Crystal; Symmetry; Functional; Film's extinction coefficient k at 193 nm; Film's refractive index n at 193 nm; Thickness for an optical density of 3 at 193 nm [nm]
B5La2; P21/c; r2SCAN, with independent particles; 1.84; 1.74; 58